Computed values

Crystal; Symmetry; Case; Functional; Remark; Formation energy E_f [eV]
hafnium tantalum tungsten silicide HfTaW₂Si₂; Fmm2; neutral Va_Hf, 36-atom cell, from the pure elements; GGA-PBEsol; -; 2.6
MoTa₃S₇Se; R3m; neutral Se_Ta (site 3 of 3), 36-atom cell, from the pure elements; HSE06+D3(BJ); doubtful: it includes the strain energy of another functional's geometry; 4.7
Ca-Ti-Ga compound CaTi₂Ga₄; I4/mmm; neutral Gaᵢ, 28-atom cell, from the pure elements; SOGGA; doubtful: it includes the strain energy of another functional's geometry; 2.1
ordered Sc₀.₅In₀.₂₅Al₀.₂₅N; Cmmm; neutral Va_N (next to 2 Al, 2 In and 2 Sc), 48-atom cell, from the pure elements; r²SCAN; -; 2.7
magnesium platinum aluminum silicide Mg₂Pt₄AlSi₃; P4̄m2; neutral Va_Al, 40-atom cell, from the pure elements; PET-OMat-S (machine-learned potential); -; 1.4
Zr4AlN3; P63/mmc; neutral N vacancy (site 1 of 2), 48-atom cell, from the pure elements; r²SCAN; -; 3.8
RbBC₄N₄; I4₁/a; neutral C_B, 40-atom cell, from the pure elements; LDA; doubtful: it includes the strain energy of another functional's geometry; 5.0
Sr-Ir-Rh-Ga compound SrIrRh₂Ga₄; R3̄m; neutral Ir_Ga (13-fold site), 32-atom cell, from the pure elements; r²SCAN; -; 2.1
scandium selenide Sc₅Se₄; I4/m; neutral Va_Sc (4-fold site), 27-atom cell, Sc-rich; r²SCAN; -; 0.7
VMo₃SeTe₇; P3m1; neutral Va_Mo (site 2 of 3), 36-atom cell, from the pure elements; LDA; doubtful: it includes the strain energy of another functional's geometry; 3.4
Ca2MgPd3Sb4; P-4m2; neutral Sb vacancy (site 1 of 3), 30-atom cell, from the pure elements; GAM; doubtful: it includes the strain energy of another functional's geometry; 0.3
magnesium scandium platinum silicide MgScPt₄Si₂; Amm2; neutral Mg_Si (9-fold site), 24-atom cell, from the pure elements; HSE; doubtful: it includes the strain energy of another functional's geometry; 0.9
ordered BaZr₀.₅Ti₀.₅O₃; Fm3̄m; neutral Tiᵢ, 40-atom cell, from the pure elements; PET-OMat-S (machine-learned potential); -; 4.8
ZrCu5; P6/mmm; neutral Cu vacancy (12-fold site), 36-atom cell, Cu-rich; GGA-PBEsol; -; 1.2
lead tin sulfide Pb₇SnS₈; P4/mmm; neutral S_Pb (site 4 of 4), 32-atom cell, from the pure elements; LDA; doubtful: the cell's symmetry or starting geometry may have kept it from a lower structure; 3.2
La2RuPt3As4; P-4m2; neutral As vacancy (site 3 of 3), 30-atom cell, from the pure elements; HSE; doubtful: it includes the strain energy of another functional's geometry; 3.4
chromium indium silicide Cr₆InSi; Pm3̄; neutral Si_In, 32-atom cell, from the pure elements; r²SCAN; doubtful; -2.6
Zn6STe5; Pm; neutral S-on-Te antisite (site 1 of 5), 24-atom cell, from the pure elements; MACE-MPA-0+D3(BJ) (machine-learned potential); -; -0.7
Sc-Pt-Bi compound Sc₆PtBi₂; P31m; neutral Va_Bi, 27-atom cell, from the pure elements; HSE; doubtful: it includes the strain energy of another functional's geometry; 3.4
Sn₄Ge₃Si₅; Pm; neutral Siᵢ, 24-atom cell, from the pure elements; optB88-vdW; doubtful: it includes the strain energy of another functional's geometry; 3.0
SnPb₃SSe₃; Pmm2; neutral Va_Se (site 3 of 3), 32-atom cell, from the pure elements; LDA; doubtful; 2.4
Y4Au3Zn; P4/mmm; neutral Zn vacancy, 32-atom cell, from the pure elements; HSE; doubtful: it includes the strain energy of another functional's geometry; 1.4
Mn-Fe-Sn compound MnFe₂Sn; R3̄m; neutral Sn_Fe, 32-atom cell, from the pure elements; PET-OMat-S (machine-learned potential); doubtful; 2.3
Zn₆S₄SeTe; Cm; neutral Te_Zn (site 4 of 6), 36-atom cell, from the pure elements; HSE; -; 4.3
Sn₂Pb₃SSe₄; I4/mmm; neutral Se_Pb (next to 6 Se), 30-atom cell, from the pure elements; r2SCAN+rVV10; -; 2.4
Zr-Ti-Rh compound Zr₂TiRh₃; Immm; neutral Rh_Zr, 36-atom cell, from the pure elements; HSE; doubtful: it includes the strain energy of another functional's geometry; 1.9
Ta-Zn compound TaZn₇; Fm3̄m; neutral Oᵢ, 32-atom cell, Ta-rich; SevenNet-l3i5 (machine-learned potential); -; -0.1
Sn₂GeS₂Se₄; P3m1; neutral Hᵢ, 36-atom cell, from the pure elements; r2SCAN+D3(BJ); -; -0.1
Mn-Co-Al compound MnCoAl₂; Fm3̄m; neutral Va_Al, 32-atom cell, from the pure elements; GGA-PBEsol; doubtful; 2.0
cadmium tin oxide Cd₆SnO₈; Fm3̄m; neutral Snᵢ, 30-atom cell, from the pure elements; N12; -; 1.4
Mo-Ru-Fe compound Mo₃RuFe₈; P3m1; neutral Mo_Fe (site 2 of 4), 36-atom cell, from the pure elements; r²SCAN; doubtful: it includes the strain energy of another functional's geometry; 1.2
VRh3; P63/mmc; neutral N interstitial, 24-atom cell, V-rich; r2SCAN+SOC; -; 1.0